DFT results

r²SCAN gives W7Al (P4/mmm, #123) a magnetic moment of 0.00 μB/atom. r²SCAN predicts that Mn2Ni3Si3 (Cmcm, #63) has a largest atomic moment of 3.03 μB, a magnetisation of 0.00 T, a size of the spin polarisation at Fermi level of 0.00 % and a lead of parallel spins over the best other order of -60 meV per magnetic atom. r²SCAN+D4 predicts that tellurium dioxide (P-42_1m, #113) has a formation energy of -1.08 eV/atom. When TeO2 (P41212) is measured, the formation enthalpy is -322.6 kJ/mol (298 K). diffusion Monte Carlo on cohesion (with LDA's fixed nodes, against r²SCAN+rVV10) predicts that Ca4P2Te (I-42d, #122) has a correction by diffusion Monte Carlo to the cohesive energy of -0.35 eV per atom. r²SCAN predicts that Ta2Mo2C3 (R-3m, #166) has a states at Fermi level of 0.30 per eV per atom. PBEsol gives Nb4MoAs4 (I4/m, #87) a magnetic moment of 0.00 μB/atom. r²SCAN+rVV10 gives LuVBi2 (P-3m1, #164) a volume of 26.8 Å³/atom. r²SCANh predicts that Ra3SrV2W2O12 (R-3, #148) has a magnetic moment of 0.00 μB/atom.